Computed values

| Formula | Space group | Theory | Result |
|---|---|---|---|
| Y4PBr6 | Pbam, no. 55 | r2SCAN+rVV10 | states at the Fermi level per eV per atom of its element (Y 4d) 0.42; states at the Fermi level per eV per atom of its element (P 3p) 0.019; states at the Fermi level per eV per atom of its element (Br 4p) 0.022 |
| CaMg2Rh2 | P4/mbm, no. 127 | r²SCAN | states at the Fermi level per eV per atom of its element (Ca 3d) 0.22; states at the Fermi level per eV per atom of its element (Rh 4d) 0.28 |
| LaHfZn17 | R3m, no. 160 | r²SCAN | states at the Fermi level per eV per atom of its element (La 5d) 0.56; states at the Fermi level per eV per atom of its element (La 4f) 0.066; states at the Fermi level per eV per atom of its element (Hf 5d) 0.65; states at the Fermi level per eV per atom of its element (Zn 3d) 0.005 |
| WNiRh6 | C2/m | r²SCAN | states at the Fermi level per eV per atom of its element (W 5d) 0.64; states at the Fermi level per eV per atom of its element (Ni 3d) 1.43; states at the Fermi level per eV per atom of its element (Rh 4d) 1.09 |